1. tantalum nitride (TaN) (space group Fm-3m): PBEsol + non-self-consistent spin-orbit coupling on rescaled r2SCAN geometries (remark: not checked against measurements) ballistic conductance per cross-sectional area of the bulk crystal for [100] transport at room temperature 1.41 ×10¹⁵ S/m²
2. hafnium nitride (HfN) (space group Fm-3m): PBEsol on rescaled r2SCAN geometries (remark: not checked against measurements) ballistic conductance per cross-sectional area of the bulk crystal for [111] transport at room temperature 1.20 ×10¹⁵ S/m²
3. ditantalum nitride (Ta2N) (space group P-3m1): r2SCAN (remark: not checked against measurements) ballistic conductance per cross-sectional area of the bulk crystal for [1-100] transport at room temperature 0.706 ×10¹⁵ S/m²
4. Al3Ni2 (space group P-3m1): RPBE on rescaled r2SCAN geometries (remark: not checked against measurements) ballistic conductance per cross-sectional area of the bulk crystal for [2-1-10] transport at room temperature 0.576 ×10¹⁵ S/m²